Computed values

a shorted capacitor of tetragonal (P42/nmc) Hf0.5Zr0.5O2 (100) between O-ended RuO2(100) electrodes, 8 cation planes thick, ordered alloy, clamped to the polar phase's lattice, pseudocubic indices, fourfold axis in the plane along the polar phase's long axis, rutile RuO2 strained to fit the film, abrupt single-domain model
functional: r2SCAN+rVV10
remark: not checked against measurements; an electrode reconstructed; an energy is sensitive to spin; the reference film became distorted at an interface
energy relative to the same capacitor with a polar film: -9 meV per formula unit
part of the energy relative to the polar capacitor that comes from the two interfaces and the field: -0.70 J/m²

Ru(0001)/m-HfO$_{2}$(001) (P21/c)/Ru(0001) capacitor under short-circuit boundary conditions, 8 cation planes thick, clamped to the polar phase's lattice, twofold axis a along the polar phase's long axis, hcp Ru strained to fit the film, abrupt single-domain model
functional: r2SCAN+rVV10
remark: not checked against measurements; the electrode is strained by up to 6.4%
energy relative to the same capacitor with a polar film: -22 meV per formula unit
part of the energy relative to the polar capacitor that comes from the two interfaces and the field: 0.17 J/m²